{"compound": "Hf3PO", "space_group": "Cmcm, orthorhombic", "method": "optPBE-vdW", "density of states within about 0.2 eV of the Fermi level [states/eV per atom]": 0.543}